When a surface Al atom (bonded to 3 O, and to F of the adsorbate; 0.4 Å above the adsorbate-free surface's top heavy atom) beside intact adsorbed SiF2 on bare α-Al2O3(0001) (coverage 0.73 per nm²) is calculated with HSE06 ΔSCF on r²SCAN+rVV10 geometries (remark: its lab check passed, but had no case like this; partly dissociated, with a bond stretched by over 18%; its calibration, in a metal, may not carry over; at best metastable, as a reacted form is lower), the Al 2p3/2 core-level binding energy (CLBE, from the surface's pre-adsorption vacuum level, aligned to one measured peak) is 79.36 eV.

We ran RPBE on interstitial B at the (211) twin boundary in C11b MoSi2 (one solute atom per 0.85 nm²) (remark: not checked against measurements) and found that its solute-induced change in the work of separation per solute atom in the Rice-Wang model, solute staying where cleavage leaves it (negative = embrittling) is -0.04 eV.

When the reaction Cu(dmap)2* → Cu(CH3N(CH3)CH2CH(CH2)O)(dmap)* + H* on Al-terminated θ-CuAl2(001) precovered with 1.6 dmap per nm² (1.83 nm² cell, dmap: 1-dimethylamino-2-propoxide) is calculated with r²SCAN+rVV10//rev-vdW-DF2 (remark: the same calculation in rev-vdW-DF2 missed its lab check on clean surfaces' barriers; the layer rearranges into a higher form than its reference, and a lower one may exist; the surface itself rearranges), the E_a from the adsorbed reactant is 1.88 eV.

We ran HSE06 hybrid DFT on carbon replacing oxygen neighboring carbon replacing oxygen (C_O–C_O) in β-Ga2O3 (charge +1, spin 1/2, on the O site with 3 Ga at a mean 1.91 Å and the O site with 3 Ga at a mean 1.91 Å, about Ci symmetry, nucleus: Ga with 5 O at 1.94 to 2.11 Å and 1 C at 2.13 Å, 2.13 Å from the atom with the most spin, mean of 2 alike) and found that its ⁶⁹Ga quadrupolar coupling constant C_Q is -7.91 MHz, its EFG asymmetry parameter η is 0.50, its atomic spin population (Voronoi partitioning) is 0.073 electrons, its s-orbital spin population in the atom's PAW sphere is 0.032 electrons, its p-orbital spin population in the atom's PAW sphere is 0.035 electrons and its integrated d spin density inside the atomic PAW sphere is 0.011 electrons.

We ran r2SCAN meta-GGA on P on Si's site with added H near the interface of HfO2/SiO2 on Si(001) (interface 1 (SiO2 on the upper Si(001) face), 3.1 Å into the Si) (remark: one site in one model; shallow levels aren't counted; the passivant doesn't stay bonded at the defect) and found that its most stable charge state over the full Si bandgap is 0.00 e.

We ran r²SCAN ΔSCF on r²SCAN+rVV10 geometries on a Si atom (bonded to 3 C and Cl) of intact adsorbed SiMe3Cl on (-111)-oriented monoclinic HfO2 with a hydroxylated surface holding 2.3 terminal OH, 2.3 bridged OH and 2.3 H2O per square nanometre (θ = 0.76 nm⁻²) (remark: its lab check passed, but had no case like this) and found that its Si 2p3/2 core-level binding energy (CLBE, from the surface's pre-adsorption vacuum level, aligned to one measured peak) is 106.55 eV.

We ran rev-vdW-DF2//r²SCAN+rVV10 on a neutral Ge atom on Ga's site in H-precovered GaN(000-1) (H coverage of 3/4 monolayer, surface supercell of 1.05 nm²) (remark: r2SCAN+rVV10 missed its lab check; the polar slab has an unscreened field) and found that its ΔE_seg (L6 → L4), <0 favourable is -0.04 eV.

We ran DD-PBE0 on HSE06 geometries on sulfur replacing oxygen neighboring hafnium replacing silicon (S_O–Hf_Si) in alpha-quartz SiO2 (charge +3, spin 1/2, about C1 symmetry, nucleus: O with 2 Si at 1.59 to 1.64 Å, 3.01 Å from the atom with the most spin) and found that its ¹⁷O isotropic hyperfine coupling constant is -5.66 MHz, its anisotropic part b of the ¹⁷O hyperfine interaction (A∥ = a_iso + 2b) is -1.63 MHz, its nuclear quadrupole coupling constant of ¹⁷O is -6.06 MHz and its atomic spin population (Voronoi partitioning) is 0.010 electrons.

When the reaction H(g) + CH3* → CH2* + H2(g) (abstraction by a radical) at a surface Si atom on otherwise hydrogen-covered 4H-SiC(0001) (next to an H-covered Si atom, in-plane cell area 0.98 nm²) is calculated with rev-vdW-DF2//r²SCAN+rVV10 (remark: not checked against measurements), the reactant adsorption energy (negative if bound) is -0.08 eV, the reaction energy excluding product desorption (separated reactants to adsorbed products) is -0.28 eV and the desorption energy E_des (gaseous product) is 0.04 eV.

We ran rev-vdW-DF2 on the loss of one Cl atom from adsorbed RhCl(CO) to the Rh(100) surface, leaving Rh(CO)* and Cl* and found that its length of the breaking Rh-Cl bond in the transition state is 4.18 angstrom, its magnitude of the imaginary frequency at the transition state in the rigid-slab approximation is 35 cm-1, its Q_ads^TS (Bader, net) is -0.64 e and its zero-point energy correction to the forward activation energy is -0.02 eV.

When *HCOOH → *COOH + *H on PF3*-precovered Ir(111), 2.9 PF3* nm⁻² (periodic surface cell of 1.03 square nanometres) is calculated with harmonic transition-state theory on r²SCAN+rVV10//rev-vdW-DF2 (remark: the same calculation in rev-vdW-DF2 missed its lab check on clean surfaces' barriers), the log10 k_fwd (s⁻¹) at 200 °C is 6.7, the log10 k_fwd (s⁻¹) at 300 °C is 7.7, the log10 k_fwd (s⁻¹) at 400 °C is 8.4 and the log10 of the reverse rate constant in s⁻¹ at 300 °C, per site at unit coverages is -0.1.

We ran r2SCAN meta-GGA on interface diffusion of Mo along the Rh(111)‖3C-SiC(111) coincidence interface (Si-terminated 3C-SiC) (4:3 supercell match, relative rotation 30°, with the strain (0.7% and 0.7%) applied to SiC) (remark: this method missed its lab check; an idealized interface) and found that its activation energy Q for diffusion parallel to [-101], incl. any defect formation is 3.47 eV, its activation energy Q for diffusion parallel to [1-21], incl. any defect formation is 3.47 eV, its change in diffusion activation energy from bulk to boundary (direction of lowest activation energy) is -0.46 eV and its activation energy in the easiest direction minus the bulk value, plus the segregation energy is -0.53 eV.

When the reaction Hf-O + NH3 → Hf-NH2 + H-O of one molecule with one Hf-O bond in a-HfAl2O5 (single 3.89 Å bond chosen for low E_TS, 6 O around the attacked Hf, 1 Al and 2 Hf around the leaving O, whose other bonds make 64°, 67° and 134° with this one) is calculated with transition-state theory on r²SCAN+rVV10 (remark: not checked against measurements; a learned potential made the glass; other bonds change too; the search is unsure in glasses with a metal; the attacked bond doesn't fully break; a higher saddle may lie on the way; counted from a lower form of the glass; no tunnelling or back reaction), the decadic logarithm of the rate in s⁻¹, normalised per bond, with the dissolved molecules in equilibrium with 1 bar of gas at 400 °C is 5.4 and the decadic logarithm of the rate in s⁻¹, normalised per bond, with the dissolved molecules in equilibrium with 1 bar of gas at 900 °C is 5.2.

When the reactant complex of the gas-phase abstraction VCl4 + SiCl3 → VCl3 + SiCl4 (triplet) is calculated with ωB97M-V//ωB97X-D3(BJ) (remark: not checked against measurements), the enthalpy relative to the separated reactants at 298 K is -10.2 kJ mol⁻¹.

When chromium replacing zirconium (Cr_Zr) in monoclinic ZrO2 (charge +1, spin 1/2, about C1 symmetry, nucleus: Zr with 7 O at 2.03 to 2.30 Å, 3.13 Å from the atom with the most spin) is calculated with PBEsol on HSE06 geometries (remark: hardly checked against measurements for such a metal; the isotropic part is numerically unsure by about 3 MHz; the isotropic part lacks core polarization), the ⁹¹Zr isotropic hyperfine coupling constant is -25.0 MHz.

When Zr adatom on free-standing 1L 1H-WS2 with one top-face S atom exchanged for O is calculated with r²SCAN+rVV10 (remark: this method missed its lab check), the E_TS − E_free atom for penetration through the sheet is 0.47 eV, the relative energy of the pass-through transition state (zero: Zr atom in its bulk) is 6.43 eV and the E_TS for penetration vs. adatom on the pristine sheet is 2.69 eV.